With WC, we obtain for the Ge_As defect in thortveitite-type calcium pyroarsenate (1/6 substitution) a net magnetic moment of the simulation cell (spin only) of 1 μB and a maximum spin magnetic moment on a single atom of 0.628 μB.
Calculations on the La_V defect in scheelite lutetium orthovanadate (La doping level: 25%) with vdW-DF-cx yield a net magnetic moment of the simulation cell (spin only) of 2 μB and a maximum spin magnetic moment on a single atom of 0.560 μB.
Calculations on the C_O defect in magnesium orthogermanate (Fd-3m, no. 227) (1/32 substitution) with PBEsol yield a net magnetic moment of the simulation cell (spin only) of 2 μB.
With AM05, we obtain for the Re_Ag defect in tetragonal silver indium selenide (1/10 substitution) (remark: doubtful) a net magnetic moment of the simulation cell (spin only) of 0.248 μB and a maximum spin magnetic moment on a single atom of 0.111 μB.